DFT results

RhAl [Pm-3m, #221], P at a vacancy trap on the Al sublattice / RPBE on rescaled r2SCAN geometries (remark: not checked against measurements; the small cell strains the interstitial, raising its energy) / log10 of the vacancy-to-host-atom ratio at which half of the phosphorus is trapped at 100 °C: -59.4 / log10 of the vacancy-to-host-atom ratio at which half of the phosphorus is trapped at 400 °C: -32.9 / log10 of the vacancy-to-host-atom ratio at which half of the phosphorus is trapped at 800 °C: -20.7